Calculated properties

CdSnGeAsP in P1 was studied in r²SCAN, where its real part of the dielectric constant at a wavelength of 633 nm equals 19 and its imaginary part of the relative permittivity at 633 nm equals 15.
BaBiSb in Cmcm was studied in r²SCAN+rVV10, where its real part of the dielectric constant at a wavelength of 633 nm equals 1.0 and its imaginary part of the relative permittivity at 633 nm equals 8.3.
Y2MgRh2 in Immm was studied in r²SCAN, where its real part of the dielectric constant at a wavelength of 633 nm equals 1.1 and its imaginary part of the relative permittivity at 633 nm equals 16.
Sr2NiCuSb2 in P-6m2 was studied in r²SCAN+rVV10, where its real part of the dielectric constant at a wavelength of 633 nm equals 5.3 and its imaginary part of the relative permittivity at 633 nm equals 8.5.
BaCa2Mg2Ga2 in R-3m was studied in r²SCAN, where its real part of the dielectric constant at a wavelength of 633 nm equals 2.9 and its imaginary part of the relative permittivity at 633 nm equals 19.
Within r²SCAN, Ti2VPt in P42/mmc is found to have a real part of the dielectric constant at a wavelength of 633 nm of -12 and an imaginary part of the relative permittivity at 633 nm of 28.
LiThPt2Ga2 in P-3m1 was studied in r²SCAN, where its real part of the dielectric constant at a wavelength of 633 nm equals -6.6 and its imaginary part of the relative permittivity at 633 nm equals 11.
Sc2PdGa in P4/mmm was studied in r²SCAN, where its real part of the dielectric constant at a wavelength of 633 nm equals -0.92 and its imaginary part of the relative permittivity at 633 nm equals 12.